LaCr12 (I4/mmm) by HSE06 => theoretical electronic band gap 0.00 eV
TiNb3CN3 (P3m1, No. 156), biaxial ε_∥ = +0.8%, (0001) plane by GGA-PBEsol => average volume per atom 10.6 Å^3/atom
ordered Cs0.5Rb0.5CdBi (P4mm, No. 99), lattice fixed to that of CsRbMg2Bi2 by GGA-PBEsol => near-Fermi-level density of states (DOS, window half-width ≈ 0.2 eV) 0.119 states/eV per atom, modulus of rigidity (Hill average) 9.44 GPa, Young's modulus (Voigt–Reuss–Hill average) 24.15 GPa, C11 40.11 GPa, C12 10.67 GPa, C13 11.23 GPa
LaTiNi (Pnma, No. 62) by GGA-PBEsol => bulk modulus 78 GPa
NbRh2Zn (I4/mmm, No. 139), +5.4% [001]/[110] shear strain by GGA-PBEsol => near-Fermi-level density of states (DOS, window half-width ≈ 0.2 eV) 0.389 states/eV per atom, average band velocity magnitude at E_F 5.519 10⁵ m/s, E_strain 14.37 meV atom⁻¹, shear stress σ_s 5.913 GPa
Ba2YAuO6 (P4/mmm, No. 123), P4/mmm atomic arrangement with 33% mixed pairs by r2SCAN+D3(BJ)-ATM => average volume per atom 15.3 Å^3/atom
Li2TeCl6 (P-31m), +4.5% uniaxial strain along [1-100] by PBEsol+D3(BJ) => theoretical lowest direct band-gap energy E_dir 2.444 eV
Ti2TaFe (I4/mmm) by GGA-PBEsol => near-Fermi-level density of states (DOS, window half-width ≈ 0.2 eV) 1.139 states/eV per atom, spin polarization P close to the Fermi level 1.41 %, maximum local spin moment 0.180 μB